Na3In(PO4)2 (P2_1/c) | DFT (r2SCAN) | hole effective mass mh* at 3° from [001] 3.0 m_0 | hole effective mass at 3 degrees from the direction perpendicular to the bc plane 7.4 m_0
RbAlSiO4 (P63) | DFT (r2SCAN) | mh* (ab plane) 8.7 m_0 | hole effective mass along the c axis 1.6 m_0
C12H32CaO19 (C2) | r²SCAN+rVV10 | mh* (∥ b) 6.2 m_0 | hole effective mass mh* at 7° to the [10−1] axis 20 m_0
Pb3As2Te2S4 (R-3m) | r²SCAN+rVV10 | mh* (ab plane) 0.38 m_0 | hole effective mass along the c axis 0.29 m_0
Ba2ThS4 (Pbam) | r²SCAN+rVV10 | mh* (∥ b) 1.8 m_0 | hole effective mass along the c axis 2.5 m_0 | m*h,a 3.1 m_0
CuAuSe2S2 (P21/m) | DFT (r2SCAN) | hole effective mass mh* at 4° to the [10−1] axis 0.58 m_0 | mh* (∥ b) 1.1 m_0 | hole effective mass at 25 degrees from the direction perpendicular to the bc plane 1.3 m_0
AuAlS2 (Cc) | DFT (r2SCAN) | hole effective mass along the c axis 0.24 m_0 | mh* (∥ b) 0.60 m_0 | effective hole mass mh along the reciprocal axis a* 1.8 m_0
C13H8O3S (C2/c) | r²SCAN+rVV10 | mh* (∥ b) 5.5 m_0 | hole effective mass at 5 degrees from the direction perpendicular to the bc plane 6.7 m_0 | hole effective mass mh* at 5° from [001] 41 m_0
Na2NbI6 (R-3) | r²SCAN+rVV10 | mh* (ab plane) 2.0 m_0 | hole effective mass along the c axis 2.0 m_0
Cs2CdFe3F12 (C2/m) | r²SCAN+U | m*h,a 13 m_0 | mh* (∥ b) 37 m_0
SrLa3NiCoO8 (Pm) | r²SCAN+U | hole effective mass at 3 degrees from the crystallographic a direction 2.1 m_0 | mh* (∥ b) 4.7 m_0 | hole effective mass mh* at 3° from the (001) normal 17 m_0
Sb5(PO4)6 (P1) | DFT (r2SCAN) | hole effective mass mh* at 4° from the (001) normal 15 m_0 | hole effective mass mh* at 5° to the [110] axis 40 m_0 | hole effective mass mh* at 8° to the [1−10] axis 48 m_0